First-principles data

Formula	Space group	System	Theory	Remark	Result
Ru(0001) surface with a 1/4 ML p(2×2) oxygen adlayer in hcp hollow sites	-	C atom (bonded to 3 H and N; one of 6 alike) of intact adsorbed SiH(NMe2)3, adsorbed at an areal density of 0.99/nm²	PBEsol ΔSCF on r²SCAN+rVV10 geometries	its lab check passed, but had no case like this; at best metastable, as a reacted form is lower; the hole is probably overscreened in this small cell	C 1s XPS peak position on a Fermi-referenced binding-energy scale calibrated with one measured line 286.11 eV
the reaction H2* → 2 H* on Al-terminated γ-TiAl(110)	-	-	optB88-vdW//rev-vdW-DF2	the same calculation in rev-vdW-DF2 missed its lab check; a lower path, on which other bonds change too, may exist	forward activation barrier from the adsorbed reactant 0.94 eV; transition-state energy referenced to the vapour-phase reactant 0.88 eV
zirconium oxide (ZrO2)	No. 29	substitutional vanadium on the Zr site	DD-RSH-CAM	-	nearest-neighbour distance d_NN of V (neighbour: O), charge -2 2.10 angstrom; V displacement from the ideal lattice site, charge state -2 0.25 angstrom; nearest-neighbour distance d_NN of V (neighbour: O), charge -3 2.10 angstrom; V displacement from the ideal lattice site, charge state -3 0.23 angstrom
electron ionization of gaseous VI with loss of a neutral iodine atom to leave V⁺ + 2e⁻	-	-	CCSD(T)//ωB97X-D3(BJ)	not checked against measurements; includes a large, rough spin-orbit shift	thermochemical threshold E_th(0 K) 9.65 eV
low-density a-InGaZnO4 model with ρ = 5.24 g·cm⁻³	-	H atom (of a hydroxyl; nearest O at 0.971 and 2.15 Å; its O has Zn at 2.03 Å (which has 4 O), Zn at 2.11 Å (4 O), Zn at 2.12 Å (4 O)) at interstitial H (charge +1; as a hydroxyl; nearest metals Zn at 2.5 Å, Zn at 2.6 Å, Zn at 2.6 Å, In at 2.7 Å and In at 3.2 Å)	LAK on r²SCAN geometries	such values missed their lab check, which had only other elements; a learned potential made the glass; includes a lasting rearrangement of the glass	²H C_Q 0.282 MHz; quadrupolar asymmetry parameter η_Q 0.03
gaseous PtMe(cod)	-	name: (1,5-cyclooctadiene)(methyl)platinum	ωB97M-V//ωB97X-D3(BJ)	-	energy of the relaxed cation relative to the cation at the neutral geometry -0.38 eV; E(anion, rearranged minimum) − E(anion, neutral geometry) -0.76 eV
interstitial C inside the layer in free-standing monolayer 1T-HfS2	-	-	r²SCAN+rVV10	the carrier is lower when delocalised; the same atoms are lower as another defect; such values missed their lab check	(0/-1) charge transition level above the VBM 2.04 eV; (0/-1) charge transition level below the CBM -0.41 eV; ε(0/-1) − E_vac -4.67 eV
gas-phase reaction As(CF3)3 → As(CF3)2 + CF3	-	-	r²SCAN-D4//PBE0-D3(BJ)	-	bond dissociation enthalpy at 298 K 238.7 kJ/mol